Simulation summary

MS-PBEl predicts that barium magnesium bismuth hydride (BaMgBiH) in P3m1 has a directionally averaged hole effective mass (harmonic mean) of 0.328 mₑ.
DFT-r2SCAN gives the (100) surface of CaPdZn2Ge in Imm2 (6.2 Å film) (remark: doubtful: the cell's symmetry or starting geometry may have kept it from a lower structure) an E_vac − EF of 3.93 eV.
DFT-HSE06 gives a neutral Cd-on-Te antisite (next to 3 Cd and 3 Pb) in Pb2CdSnTe4 in R3m (32-atom cell, from the pure elements) (remark: doubtful: it includes the strain energy of another functional's geometry) a formation energy of 2.21 eV.
TM predicts that Sb4Se3Te3 in Immm has a DOS within ~0.2 eV of EF of 0.586 states/eV per atom.
DFT-r2SCAN predicts that niobium tungsten titanium silicide (Nb2WTiSi4) in Pmm2 has a lattice parameter a of 3.241 angstrom, a lattice constant b of 7.829 angstrom and a lattice parameter c of 4.843 angstrom.
HSEsol predicts that a neutral vacant gold site (next to 3 Ba and 6 Mg) in intermetallic Ba3Mg4Au4 in Immm (periodic cell with 33 atoms) has a DOS within ~0.4 eV of EF of 0.501 states/eV per atom.
DFT-PBEsol predicts that a (100)-oriented film of AsBaFMg (thickness ≈ 11 Å, indices referred to the ordered cell, Bi substituted for the outermost As) has a mean NN distance of 2.616 angstrom, a distance between the outermost atomic planes of 9.546 angstrom and a substituent–host nearest-neighbor distance in the film of 2.724 angstrom.
DFT-r2SCAN predicts that ordered Sn0.25Ge0.75O2 in P2/m has a lattice parameter a of 4.483 angstrom, a lattice constant b of 2.958 angstrom and a lattice parameter c of 9.024 angstrom.
DFT (LDA) gives the (001) surface of CoAl12 in Im-3 (11.1 Å film) (remark: doubtful: it includes the strain energy of another functional's geometry) a γ_surf of 1.15 J m-2.
DFT-PBEsol predicts that gallium replacing arsenic in AsOSc2 in R-3m (1-in-7 replacement) has a DOS within ~0.4 eV of EF of 0.470 states/eV per atom.
rVV10 gives Sc substituting for Hf (next to 3 Se and 3 Te) in Hf3TiSe4Te4 in P3m1 (1 in 9) a substitutional energy of -0.61 eV.
DFT-r2SCAN gives tungsten replacing molybdenum in zinc molybdenum oxide (Zn2Mo3O8) in P6_3mc (1-in-6 replacement) (remark: doubtful: this method may have relaxed the cell to another structure than the given one) a DOS within ~0.4 eV of EF of 0.057 states/eV per atom.
PET-MAD-S 1.6+D3(BJ) (machine-learned potential) predicts that HfS5Se3Sn3 in Pm has a B0 of 36 GPa.
DFT-r2SCAN predicts that a (100)-oriented CdCu2S4Si surface in I-42m (13.5 Å thick film) has an electron affinity (EA) of 5.09 eV.
DFT-r2SCAN gives the (001) surface of CoGeO3 in C2/c (7.4 Å film) a net magnetization of 0.60 μ_B/atom.
DFT (LDA) gives cesium replacing barium (site 1 of 2) in barium zinc oxide (Ba2ZnO3) in C2/c (1-in-8 replacement) (remark: doubtful: it includes the strain energy of another functional's geometry) a substitutional energy of 4.05 eV.
DFT-HSE06 predicts that GaHO3S in P-1 has an electron band mass of 1.00 mₑ.
DFT-PBEsol gives As substituting for S in In2S3 in R-3c (1 in 18) a substitutional energy of 2.13 eV.
r²SCAN+rVV10 gives bismuth replacing tellurium (3-fold site) in ruthenium iron telluride (RuFeTe4) in P2/m (1-in-16 replacement) a substitutional energy of 0.92 eV.
HSE12s predicts that the (100) surface of AgSn in I4/m (10.6 Å film) has a calculated band-gap energy of 0.00 eV.
DFT (LDA) gives Co3SiGe2 in P-3m1 (remark: doubtful: it includes the strain energy of another functional's geometry) an enthalpy of mixing ΔH_mix from the Pm-3m end members CoSi and CoGe of 26.83 meV atom⁻¹.
DFT-HSE06 gives cesium rubidium platinum carbide (CsRbPtC2) in P3m1 a calculated band-gap energy of 1.94 eV.
DFT-r2SCAN predicts that a neutral vacant antimony site (site 5 of 7) in indium gallium antimonide (InGa6Sb7) in P1 (periodic cell with 28 atoms) has a maximum host-atom displacement Δr_max of 2.931 angstrom.
DFT-r2SCAN gives the (010) surface of Sc2FeC2 in C2/m (9.2 Å film) a mean NN distance of 2.019 angstrom, a geometric slab thickness excluding atomic radii of 7.062 angstrom and a shortest interatomic contact of 1.864 angstrom.
DFT-PBEsol predicts that a neutral vacant platinum site (site 5 of 5) in intermetallic Pt5Cu4 in P1 (periodic cell with 36 atoms) has a DOS within ~0.4 eV of EF of 0.845 states/eV per atom.
r²SCAN+rVV10+SOC predicts that sulfur replacing phosphorus (site 4 of 6) in AsGa7P6 in Cm (1-in-12 replacement) has a calculated widest band gap in the vicinity of the Fermi level of 1.577 eV and a calculated E_LUMO − E_HOMO of 0.000 eV.
DFT-PBEsol gives ordered Sn0.5Ge0.5Se0.125S0.125Te0.75 in P-1 a ΔHf of -0.21 eV per atom.
rVV10 gives zirconium iron germanide (ZrFe4Ge2) in P4_2/mnm a net magnetization of 0.51 μ_B/atom.
DFT-r2SCAN predicts that neutral antisite platinum on the hafnium sublattice in intermetallic HfPt5Al in P4/mmm (periodic cell with 28 atoms) has a DOS within ~0.4 eV of EF of 0.514 states/eV per atom.
DFT-PBEsol predicts that B2C2Sr in P4/mbm has a GH of 93.94 GPa, an aggregate Young's modulus Y (VRH) of 228.4 GPa, a single-crystal elastic constant C11 of 381.0 GPa, a single-crystal elastic constant C12 of 198.8 GPa, a single-crystal elastic constant C13 of 21.82 GPa and a single-crystal elastic constant C33 of 157.0 GPa.
TM predicts that a (001) slab of vanadium nickel germanide (VNiGe) in P2_1/m (13.4 Å thick film) has an E_vac − EF of 4.48 eV.
optB88-vdW gives palladium replacing nickel (site 2 of 4) in intermetallic IrCo5Ni4 in P3m1 (x_Pd = 25%) a DOS within ~0.4 eV of EF of 1.217 states/eV per atom, a spin polarisation of the electronic states near the Fermi level of -47.66 %, a net spin magnetization integrated over the cell of 10.63 μ_B and a maximum local spin moment of 1.698 μ_B.